Simulation summary

Crystal; Space group; Case; Functional; Result
θ-Al2Cu; I4/mcm; neutral Al-on-Cu antisite, 24-atom cell; PBE; "mean outward shift of the defect site's first shell of neighbours 0.065 Å; largest shift of a host atom 0.092 Å"
TiS₂; -; arsenic atom occupying a sulfur lattice site in a sheet, 1 out of 24; GFN1-xTB (tight binding); "computed widest gap near the Fermi level 0.491 eV; computed gap between filled and empty levels 0.000 eV"